First-principles data

[r2SCAN molecular dynamics] rearranged amorphous Al2O3 with F, one impact of a neutral 35 eV Ar atom, incidence angle 0° from the normal, aiming point displaced 0.1 Å from the centre of the widest gap between the outermost atoms, closest approach of the incident line 0.39 Å to Al 1.4 Å down and 1.55 Å to O 0.9 Å down from the top, substrate temperature 0 K, depths taken below the uppermost host atom, with negative values above it (remark: one trajectory, not a mean; a learned potential made the glass): depth of the projectile (at 64.6 fs) = 0.02 Å, depth of the projectile (at 107 fs) = -0.83 Å, depth of the projectile (at 147.3 fs) = -1.79 Å, depth of the projectile (at 168.3 fs) = -2.31 Å, depth of the projectile (at 207.4 fs) = -3.33 Å
[r2SCAN molecular dynamics] bare Ge(100) p(2x2) slab with tilted dimers, one impact of a neutral 50 eV Ar atom, θ_i = 0° from the normal, aim point 0.1 Å off the topmost Ge, impact parameter b = 0.10 Å (top Ge) and 1.87 Å (Ge, 1.6 Å deep), T_slab = 0 K, at peak projectile force F_max (remark: the slab is thin for this impact; one trajectory, not a mean): depth of the projectile (below the host's highest atom, negative above it) = -1.13 Å
[r2SCAN molecular dynamics] unterminated amorphous InGaZnO4, one impact of a neutral 15 eV Ar atom, normal incidence, impact parameters 0.86 Å to O (2.0 Å deep) and 1.02 Å to Zn (2.0 Å deep), slab at 0 K, depth measured from the topmost host atom, positive inward (remark: one trajectory, not a mean; a learned potential made the glass): depth of the projectile (at 64.7 fs) = 0.44 Å, depth of the projectile (at 82.7 fs) = -0.21 Å, depth of the projectile (at 100.7 fs) = -0.90 Å, depth of the projectile (at 118.7 fs) = -1.59 Å, depth of the projectile (at 136.7 fs) = -2.28 Å
[r2SCAN molecular dynamics] reconstructed β-Si3N4(0001) without any termination, one impact of a neutral 50 eV Ar atom, at 55° polar incidence onto a 0 K slab, trajectory passing 0.82 Å from N 0.5 Å below the top and 1.53 Å from Si 1.9 Å below the top, depths measured from the host's highest atom, positive downward, negative above (remark: one trajectory, not a mean): depth of the projectile (at 25.9 fs) = -0.54 Å, depth of the projectile (at 30.2 fs) = -0.19 Å, depth of the projectile (at 42.1 fs) = 0.46 Å, depth of the projectile (at 43.4 fs) = 0.49 Å, depth of the projectile (at 56.7 fs) = 0.26 Å, depth of the projectile (at 87.2 fs) = -1.01 Å
[r2SCAN molecular dynamics] rearranged form of amorphous SiO2 with F, one impact of a neutral 5 eV F atom, incident along the normal, on a line that passes 0.56 Å from F 1.4 Å below the top and 0.92 Å from Si 2.3 Å below the top, slab at 0 K, depths below the host's highest atom, negative above it (remark: one trajectory, not a mean; a learned potential made the glass): depth of the projectile (at 1.3 fs) = -1.40 Å, depth of the projectile (at 10.1 fs) = -0.77 Å, depth of the projectile (at 19 fs) = -0.15 Å, depth of the projectile (at 23.7 fs) = 0.11 Å, depth of the projectile (at 37.5 fs) = 0.37 Å, depth of the projectile (at 58.8 fs) = 0.80 Å
[r2SCAN molecular dynamics] isolated graphene monolayer, one impact of a neutral 25 eV Ne atom, incident along the normal, aimed at a point 0.1 Å from the highest C atom, on a line that passes 0.10 Å from C at the top and 1.36 Å from C at the top, slab at 0 K, depths below the host's highest atom, negative above it (remark: one trajectory, not a mean): depth of the projectile (at 51.8 fs) = -1.88 Å
[r2SCAN molecular dynamics] WSe2 in the monolayer limit, one impact of a neutral 25 eV H atom, normal incidence, on a line 0.51 Å from Se at the top and 1.48 Å from W 1.7 Å below the top, slab at 0 K, depth measured down from the highest host atom, negative above it (remark: the pseudopotentials make the closest collision's repulsion too low; one trajectory, not a mean): depth of the projectile (at 0.1 fs) = -3.11 Å, depth of the projectile (at 1 fs) = -2.48 Å, depth of the projectile (at 1.9 fs) = -1.85 Å, depth of the projectile (at 2.9 fs) = -1.22 Å, depth of the projectile (at 4.1 fs) = -0.54 Å, depth of the projectile (at 5.2 fs) = -0.36 Å
[r2SCAN molecular dynamics] bare Mo(110), one impact of a neutral 25 eV H atom, incident along the normal, on a line that passes 0.87 Å from Mo at the top and 0.84 Å from Mo 2.1 Å below the top, slab at 0 K, at the moment of the greatest force on the projectile (remark: the slab is thin for this impact; one trajectory, not a mean; leaves out the loss to the electrons, which may be larger): depth of the projectile (below the host's highest atom, negative above it) = 6.22 Å
[r2SCAN molecular dynamics] pristine Ru(0001), one impact of a neutral 5 eV H atom, θ = 0° from the surface normal, impact parameter b = 0.77 Å (Ru, top layer) and 1.30 Å (Ru, depth 2.0 Å), T_slab = 0 K, depth = 0 at the topmost host atom, negative above (remark: one trajectory, not a mean; leaves out the loss to the electrons, which may be larger): depth of the projectile (at 11.6 fs) = -0.72 Å, depth of the projectile (at 15 fs) = -1.12 Å, depth of the projectile (at 18.4 fs) = -1.86 Å, depth of the projectile (at 24.1 fs) = -2.82 Å, depth of the projectile (at 28.1 fs) = -3.32 Å
[r2SCAN molecular dynamics] Si(100)-(2×1), with one Br on each dimer atom, one impact of a neutral 5 eV F atom, incident along the normal, aimed at a point 0.1 Å from the highest Si atom, on a line that passes 0.77 Å from Br 2.1 Å above the top and 0.10 Å from Si at the top, slab at 0 K, depths below the host's highest atom, negative above it (remark: one trajectory, not a mean): depth of the projectile (at 51.2 fs) = -3.27 Å, depth of the projectile (at 62 fs) = -3.37 Å, depth of the projectile (at 73.6 fs) = -3.60 Å, depth of the projectile (at 85.1 fs) = -4.00 Å, depth of the projectile (at 107.8 fs) = -4.84 Å, depth of the projectile (at 119.3 fs) = -5.25 Å
[r2SCAN molecular dynamics] bare TiN(100) surface, one impact of a neutral 50 eV Ar atom, at normal incidence, aiming point 0.1 Å from the highest-lying atom (N), impact line 0.10 Å from top N and 0.10 Å from Ti 2.2 Å deeper than the top, slab temperature 0 K, depths taken below the host's highest atom, negative above it (remark: one trajectory, not a mean): depth of the projectile (at 26.3 fs) = -0.30 Å, depth of the projectile (at 48.5 fs) = 0.08 Å, depth of the projectile (at 112.3 fs) = -0.87 Å, depth of the projectile (at 143.1 fs) = -2.17 Å, depth of the projectile (at 167.1 fs) = -3.40 Å, depth of the projectile (at 191.2 fs) = -4.69 Å
[r2SCAN molecular dynamics] slab of Si0.5Ge0.5(100)-(2×1) with one Cl at each end of every surface dimer, one impact of a neutral 25 eV Kr atom, normal-incidence trajectory, lateral offset 0.53 Å from Cl (2.0 Å above top) and 1.22 Å from Ge (at top), T = 0 K, depths from the top host atom (positive into the slab) (remark: one trajectory, not a mean): depth of the projectile (at 61.5 fs) = -2.75 Å, depth of the projectile (at 82.9 fs) = -2.59 Å, depth of the projectile (at 187 fs) = -2.51 Å, depth of the projectile (at 313 fs) = -2.99 Å, depth of the projectile (at 397 fs) = -3.82 Å, depth of the projectile (at 523 fs) = -5.70 Å